Simulation summary

compound & space group & system & theory & result \\
\hline
GaNbO4 & #216 & - & MACE-MPA-0 (machine-learned potential) & min. optical phonon freq. at Γ (imag. as negative) -34.62 1/cm \\
SrPt3Al2 & #191 & - & PET-MAD-S 1.6 (machine-learned potential) & min. optical phonon freq. at Γ (imag. as negative) 67.59 1/cm \\
PbTiO3 & #12 & - & PBEsol & min. optical phonon freq. at Γ (imag. as negative) 52.98 1/cm \\
Cd3PBrI2 & #6 & - & PBEsol & min. optical phonon freq. at Γ (imag. as negative) 23.63 1/cm \\
Dy2CuAu & #225 & - & PET-OMat-S (machine-learned potential) & min. optical phonon freq. at Γ (imag. as negative) 59.43 1/cm \\
Sn3MgO4 & Amm2 & +3% shear strain between [010] and [100] & r²SCAN+rVV10 & min. optical phonon freq. at Γ (imag. as negative) 84.48 1/cm \\
Cd6ZnTe7 & #160 & - & PET-OMat-S (machine-learned potential) & min. optical phonon freq. at Γ (imag. as negative) 16.61 1/cm; κ_l,avg (300 K) 3.543 W/(m K); phonon thermal conductivity perpendicular to the c-axis at 300 K 3.418 W/(m K); κ_L along the c axis at 300 K 3.794 W/(m K); directionally averaged lattice thermal conductivity at 300 K without isotope scattering 3.584 W/(m K) \\
Co7Al & #225 & - & PET-OMat-S (machine-learned potential) & min. optical phonon freq. at Γ (imag. as negative) 92.61 1/cm \\
Ga3AlN2As2 & #35 & - & PET-OMAD-S (machine-learned potential) & min. optical phonon freq. at Γ (imag. as negative) 101.0 1/cm \\
ordered InP0.4As0.6 & #119 & in the In5P2Sb3 lattice & PBEsol & min. optical phonon freq. at Γ (imag. as negative) 44.27 1/cm \\
Zr2CoRh & P4/mmm & - & GAM & min. optical phonon freq. at Γ (imag. as negative) 119.3 1/cm \\
InCuSn & #216 & - & HSE06 & min. optical phonon freq. at Γ (imag. as negative) 112.8 1/cm \\
BaMgO2 & #152 & - & SevenNet-0 (machine-learned potential) & min. optical phonon freq. at Γ (imag. as negative) 78.93 1/cm \\
MgScPtAu & #216 & - & LDA & min. optical phonon freq. at Γ (imag. as negative) 72.25 1/cm \\
W3Rh5 & #38 & P = 6 GPa & r²SCAN & min. optical phonon freq. at Γ (imag. as negative) 100.3 1/cm \\
LiAgZnSiSe4 & #82 & - & r²SCAN & min. optical phonon freq. at Γ (imag. as negative) 49.09 1/cm \\
W2IrCo & #123 & - & HSE06 & min. optical phonon freq. at Γ (imag. as negative) 116.7 1/cm \\
VPt & #123 & +1.5% biaxial strain parallel to (100) & LDA & min. optical phonon freq. at Γ (imag. as negative) 163.0 1/cm \\
Sr2Cu2PAs & #187 & - & PBEsol & min. optical phonon freq. at Γ (imag. as negative) 87.32 1/cm \\
zinc-blende InP & F-43m & +3.6% shear strain between [001] and [110] & vdW-DF-cx & min. optical phonon freq. at Γ (imag. as negative) 294.6 1/cm \\
RbAgAu2Se2 & C2/m & - & r²SCAN & min. optical phonon freq. at Γ (imag. as negative) 39.80 1/cm; average electronic part of the relative permittivity 5.495; mean long-wavelength refractive index 2.344 \\
chalcopyrite CdGeP2 & - & -0.5% uniaxial strain parallel to [001] & r²SCAN & min. optical phonon freq. at Γ (imag. as negative) 64.59 1/cm \\
Rb4OBrI & #107 & - & SevenNet-0 (machine-learned potential) & min. optical phonon freq. at Γ (imag. as negative) 29.54 1/cm \\
TaVCo2Sb2 & #115 & - & PBEsol & min. optical phonon freq. at Γ (imag. as negative) 98.98 1/cm \\